ScAgCd2 [Fm-3m] (+1.6% biaxial strain in the (111) plane) was studied in PBEsol, where its lowest optical phonon at the zone centre (negative if imaginary) equals 97.31 cm⁻¹.
cubic BAs (+2% biaxial strain in the (110) plane, other dimensions held) was studied in GFN1-xTB (tight binding), where its lowest optical phonon at the zone centre (negative if imaginary) equals 657.4 cm⁻¹.
Nb3Te2 [I4/mmm] (-1% biaxial strain in the (001) plane) was studied in HSE06+D3(BJ), where its lowest optical phonon at the zone centre (negative if imaginary) equals 63.21 cm⁻¹.
Within PBEsol, TaW3 [Immm] (+2% biaxial strain in the (001) plane, other dimensions held) is found to have a lowest optical phonon at the zone centre (negative if imaginary) of 146.8 cm⁻¹.
Within PET-MAD-S 1.6 (machine-learned potential), Pt5Pd3 [R-3m] is found to have a lowest optical phonon at the zone centre (negative if imaginary) of 92.81 cm⁻¹.
Within SevenNet-l3i5 (machine-learned potential), Rh2Co3Ni [C2/m] (+2% uniaxial strain along [001], other dimensions held) is found to have a lowest optical phonon at the zone centre (negative if imaginary) of 85.33 cm⁻¹.
ZrMoZn6 [P4/mmm] was studied in MACE-MPA-0 (machine-learned potential), where its lowest optical phonon at the zone centre (negative if imaginary) equals -49.47 cm⁻¹.
Within PBEsol, NaLiSe [R-3m] (remark: doubtful: two programs disagree under PBEsol) is found to have a lowest optical phonon at the zone centre (negative if imaginary) of 62.93 cm⁻¹.
Within PET-OMAD-S (machine-learned potential), Sn5S2Se3 [R-3m] is found to have a lowest optical phonon at the zone centre (negative if imaginary) of 27.20 cm⁻¹.
Pt4Au [R-3m] was studied in PET-OMAD-S (machine-learned potential), where its lowest optical phonon at the zone centre (negative if imaginary) equals 33.59 cm⁻¹.
CaGa2O4 [P2_1/m] was studied in MACE-MPA-0 (machine-learned potential), where its lowest optical phonon at the zone centre (negative if imaginary) equals 109.1 cm⁻¹.
CuMnAs [P4/nmm] (-3% biaxial strain in the (001) plane, other dimensions held) was studied in PBEsol (remark: not the ground state), where its lowest optical phonon at the zone centre (negative if imaginary) equals 95.14 cm⁻¹.